We ran HSE06 on B3AsO6 [R3, no. 146] and found that its theoretical band gap is 6.84 eV.

When Cu4TaO4 [P1] is calculated with r²SCAN (remark: the magnetic order is undecided), the magnetic moment is 0.00 μB/atom.

When Be4Ge5Sb6Te [F-43m, no. 216] is calculated with HSEsol, the volume is 23.9 Å³/atom.

We ran r²SCAN on ThC [R3m, no. 160] and found that its density is 10.48 g/cm³, its energy above competing phases is 30 meV/atom and its cohesive energy is 7.16 eV/atom. Experimentally, ThC (Fm-3m) has a cohesive energy of 1435 kJ/mol (heats of formation). Experimentally, ThC (cubic, Fm-3m) has a density of 10.67 g/cm³ (theoretical).

When TaReOs [I4mm, no. 107] is calculated with r²SCAN, the volume is 15.7 Å³/atom.

We ran r2SCAN+U on CuNiRu2O6 [Pc, no. 7] and found that its formation energy is -1.12 eV/atom.

When Fe2SnGe [P-3m1] is calculated with r²SCAN, the volume is 19.3 Å³/atom.

When Li4Ga3AlGe4 [I-42m, no. 121] is calculated with r²SCAN, the density is 4.35 g/cm³, the energy above competing phases is 1 meV/atom and the cohesive energy is 3.16 eV/atom.

We ran r²SCAN on LiZr8CoPd8Pb8 [F-43m, no. 216] and found that its volume is 21.0 Å³/atom.

When Nb3C [C2/m, no. 12] is calculated with r²SCAN, the density is 7.96 g/cm³, the energy above competing phases is 59 meV/atom, the cohesive energy is 7.11 eV/atom and the states at Fermi level is 0.62 per eV per atom.

We ran r²SCAN on Ca2Mn2C3 [C2/m, no. 12] and found that its magnetic moment is 0.00 μB/atom.

When KYbZnTa2N5 [Cc] is calculated with HSE06, the formation energy is -0.88 eV/atom.